First-principles data

1. IrFeO4 (P2/c), temperature: 300: DFT-r2SCAN (remark: without scattering by electrons or spins; metallic, and in good metals electrons carry most of the heat; the lattice part leaves out scattering by electrons, so may be too high) r2SCAN-BTE phonon thermal conductivity at 300 K, maximised over all directions 17.07 W/(m·K), mean κ_lat at 300 K with no phonon–isotope scattering (r2SCAN phonon BTE) 13.32 W/(m·K), r2SCAN phonon thermal conductivity in the a direction at 300 K from Boltzmann transport theory 11.70 W/(m·K), BTE-calculated b-direction phonon thermal conductivity κph at 300 K in r2SCAN 11.41 W/(m·K), c-axis κ_lat at 300 K from first-principles Boltzmann transport (r²SCAN) 16.66 W/(m·K)